An In atom (with a share of the trapped electrons; neighbours O at 2.15, 2.28, 2.28 and 2.30 Å; nearest metal In at 2.96 Å; 5.11 Å from the defect) at interstitial H (charge -1; as a hydroxyl; nearest metals Zn at 2.6 Å, Zn at 2.6 Å, In at 2.7 Å, In at 2.7 Å and Zn at 3.0 Å) in In-Zn-O in the amorphous phase (In:Zn at. ratio 1:1) was studied in DFT-r2SCAN (remark: a learned potential made the glass; it may ionize in a larger cell; metals trap two of the electrons, and in HSE06 such forms are almost never as stable as charge +1; includes a lasting rearrangement of the glass), where its excess s-electron population in the atomic sphere over that of the same atom in the absence of the defect equals 0.09.